Calculated properties

According to scalar-relativistic r²SCAN, the isolated neutral N–Si diatomic system (state: lowest found, ratio: interaction energy / unscreened nuclear repulsion energy) (remark: not checked against measurements) has an interatomic screening function at 0.9 Å separation of 0.0242, an interatomic screening function at 1 Å separation of 0.0142, an interatomic screening function at 1.1 Å separation of 0.00686, an interatomic screening function at 1.2 Å separation of 0.00174, an interatomic screening function at 1.3 Å separation of -0.00163 and an interatomic screening function at 1.4 Å separation of -0.00369.
According to scalar-relativistic r²SCAN, the isolated neutral Al–Fe diatomic system (state: lowest found, ratio: interaction energy / unscreened nuclear repulsion energy) (remark: not checked against measurements) has an interatomic screening function at 0.15 Å separation of 0.352, an interatomic screening function at 0.2 Å separation of 0.268, an interatomic screening function at 0.25 Å separation of 0.214, an interatomic screening function at 0.3 Å separation of 0.170, an interatomic screening function at 0.35 Å separation of 0.134 and an interatomic screening function at 0.4 Å separation of 0.106.